Computed values

Compound, Symmetry, Case, Functional, Remark, Result
ordered MgGeP1.5As0.5, "C2, #5", -, HISS, -, isotropic aggregate V_S 3.321 km/s; Debye temperature Θ_D from the average sound velocity 391.4 K
Nb-Ni compound NbNi, "P21/m, #11", -, DFT (PBEsol), -, K_0 210 GPa
Hf2N2S, "P-3m1, #164", "+2.25% uniaxial strain along [0001], other dimensions held", WC, -, calculated E_g (direct) 1.936 eV
Ta5NbTe6, P-62m, -, r2SCAN meta-GGA, -, formation energy from the elements 0.1 eV atom⁻¹
SrH2, Fm-3m, -, r2SCAN meta-GGA, -, isotropic Poisson ratio (VRH) 0.210; longitudinal wave speed c_L in a polycrystal 4.951 km/s; isotropic aggregate V_S 2.999 km/s; Debye temperature Θ_D from the average sound velocity 385.6 K
lanthanum gallium aluminum antimonide (LaGa2AlSb4), "C2/m, #12", -, r2SCAN meta-GGA, -, crystallographic density D_x 6.208 g/cc; mean NN distance 2.852 Å; length of lattice vector a 15.72 Å; length of lattice vector b 4.379 Å; c-axis lattice parameter 6.835 Å; conventional-cell β 115.7 degrees
Mn-Fe-Ni compound Mn3FeNi2, "P4/mmm, #123", -, DFT (PBEsol), doubtful: it relaxed to a cell whose proportions differ from the given one's by over 8%, total magnetic moment per atom 2.0 μ_B/atom
Li2CaMgBrCl5, "P1, #1", -, r2SCAN+D3(BJ), doubtful, hole conductivity effective mass (directional harmonic mean) 2.047 m0